Calculated properties

When L12 AuAg3 (space group Pm-3m) is calculated with r2SCAN+rVV10, the heat of formation is -0.06 eV atom⁻¹. We ran r2SCAN meta-GGA on In2MgAg2S5 (space group C2221) and found that its magnetization M is 0.00 Bohr magnetons per atom. When In15AuSe16S8 (space group Cm) is calculated with r2SCAN+rVV10, the cell volume per atom is 32.1 A^3/atom. We ran r2SCAN+rVV10 on Hf4PtAg (space group P4/mmm) and found that its density ρ is 14.31 g cm⁻³, its energy above the convex hull of competing phases is 26 meV/atom, its atomization energy per atom is 6.45 eV atom⁻¹ and its electronic DOS g(EF) is 0.53 per eV per atom. We ran r2SCAN meta-GGA on Rb2O2 (space group Immm) and found that its cell volume per atom is 22.1 A^3/atom. We ran r2SCAN meta-GGA on LaNi2In (space group Pmma) and found that its elastic shear modulus is 29 GPa and its modulus of elasticity is 78 GPa. When Co5HfSc4 (space group P4/mmm) (ion: H, by: interstitial, directions: 3) is calculated with r2SCAN (on a learned potential's structures, which DFT didn't relax again where its forces were small, with any size correction from that potential's own relaxations), the hydrogen interstitial migration energy for three-dimensional diffusion is 1.287 eV. When Ga2GeS (space group I-42d) is calculated with r2SCAN meta-GGA, the bulk elastic modulus is 65 GPa. We ran r2SCAN meta-GGA on reidite-type HfSiO4(001) and found that its VBM depth below vacuum is 7.77 eV. When Ni2GaO5B (space group Pbam) is calculated with r2SCAN+U, the density ρ is 5.46 g cm⁻³ and the energy above the convex hull of competing phases is 22 meV/atom. When Pd7Mg3As4(20-1) (space group C2/m) is calculated with r2SCAN meta-GGA, the specific surface energy is 0.85 J m⁻². We ran r2SCAN, quasi-harmonic to first order on Be2ZnTe3 (space group Cc) and found that its average linear CTE at 300 K (r2SCAN) is 8.8 ppm/°C, its average linear thermal expansion coefficient from 300 to 1000 K calculated with r2SCAN is 10.0 ppm/°C, its mode-averaged Grüneisen parameter at 300 K calculated with the r²SCAN functional is 0.97 and its αV BT (300 K, r²SCAN) is 1.43 MPa/K. When the (012) surface of Pt2Ga (space group Pmma) is calculated with r2SCAN meta-GGA, the specific surface energy is 1.50 J m⁻². When Bi8Se7 (space group P-3m1) is calculated with r2SCAN+rVV10, the density ρ is 8.12 g cm⁻³, the energy above the convex hull of competing phases is 6 meV/atom, the atomization energy per atom is 2.95 eV atom⁻¹ and the electronic DOS g(EF) is 0.06 per eV per atom. We ran r2SCAN meta-GGA on Zn3Ta(111) (space group Pm-3m) and found that its specific surface energy is 2.18 J m⁻². When TmP5 (space group P21/m) is calculated with r2SCAN+rVV10, the density ρ is 4.56 g cm⁻³ and the energy above the convex hull of competing phases is -17 meV/atom.